Calculations on K2Mg2Ge2O7 (#162) with r²SCAN yield a calculated band gap of 4.38 eV. Calculations on NaSr2TcH6 (#225) with r²SCAN yield a mean Bader charge (Na) of 0.81 e, a mean Bader charge (Sr) of 1.45 e, a mean Bader charge (Tc) of 0.15 e and a mean Bader charge (H) of -0.64 e. With r2SCAN+rVV10, we obtain for SrAu2GeSe4 (I222) a calculated least direct gap of 0.71 eV and a calculated band gap with spin-orbit coupling of 0.69 eV. Calculations on BaZn2Al4 (#65) with r²SCAN yield a field gradient Vzz (Ba) of 1.23 ×10²¹ V/m², a field gradient's asymmetry (Ba) of 0.37, a quadrupole coupling size (Ba) of 7.05 MHz and a highest NQR line (Ba) of 3.60 MHz.